## AgYZn4 (space group P6/mmm)
HSE results
lowest optical phonon frequency at Γ (imaginary shown as negative): 68.73 cm⁻¹

## Z-phase NbCrN, [100]–[001] shear strain: +1.5%
GGA-PBEsol results
lowest optical phonon frequency at Γ (imaginary shown as negative): 138.7 cm⁻¹